Simulation summary

Crystal	Symmetry	System	Theory	Remark	Surface energy [J/m²]
KTaTe2	P63/mmc	(0001) surface	r2SCAN+rVV10	may be polar	0.85
Ti8Os4Ir8Ge3Si5	R3m	(10-11) surface	r2SCAN meta-GGA	-	2.04
CoRb3Se3 (101)	Cmce, no. 64	-	r2SCAN+rVV10	-	0.32
Al3VO6	C2	(100) surface	r2SCAN+U	-	2.11
AlLaO6SrTi (01-15)	R3, no. 146	-	r2SCAN meta-GGA	-	1.32
C2Cd3O6 (0001)	R-3c, no. 167	-	r2SCAN meta-GGA	perhaps lowered by a distortion	0.19
CuGa2LiS4 (001)	I-42m, no. 121	-	r2SCAN meta-GGA	-	0.54
stannite-type copper magnesium tin sulfide (001)	-	-	r2SCAN+rVV10	-	0.50
NaAcS2	R-3m	(10-17) surface	r2SCAN+rVV10	-	0.56
Ca3Sc8ThO16	P21	(010) surface	r2SCAN meta-GGA	-	1.12
AuBa2I3 (112)	P2_1/m, no. 11	-	r2SCAN+rVV10	-	0.36
Cu2MnN2Sr (111)	P4/nmm, no. 129	-	r2SCAN meta-GGA	-	1.10